First-principles data

| Compound | Symmetry | Theory | Surface energy by the RPA [J/m²] |
|---|---|---|---|
| NiAs-type NbS | - | RPA on RPBE's orbitals, for r2SCAN's lowest face | 1.01 |
| Co2GeSi | P21 | RPA on RPBE's orbitals, for r2SCAN's lowest face | 1.73 |
| ThZrBi | I4/mmm | RPA on RPBE's orbitals, for r2SCAN+rVV10's lowest face | 1.20 |
| AlNbZn2 | P4/mmm, no. 123 | RPA on RPBE's orbitals, for r2SCAN's lowest face | 2.04 |
| Ni3Ga3Ge | R-3m | RPA on RPBE's orbitals, for r2SCAN's lowest face | 0.84 |
| Al2AuRu | P4/mmm, no. 123 | RPA on RPBE's orbitals, for r2SCAN's lowest face | 1.58 |